r2SCAN meta-GGA predicts that hexagonal zirconium boride (P6/mmm, no. 191) (AlB2-type structure, in shear on (10-10) along [-12-10], other stresses relaxed) has an interatomic distance of the B-B neighbours stretched most by the load at 0% strain in shear of 1.829 Å, an interatomic distance of the B-B neighbours stretched most by the load at 1.4% strain in shear of 1.843 Å, an interatomic distance of the B-B neighbours stretched most by the load at 3.5% strain in shear of 1.865 Å, an interatomic distance of the B-B neighbours stretched most by the load at 7% strain in shear of 1.906 Å, an interatomic distance of the B-B neighbours stretched most by the load at 10.5% strain in shear of 1.954 Å and an interatomic distance of the B-B neighbours stretched most by the load at 14% strain in shear of 2.018 Å.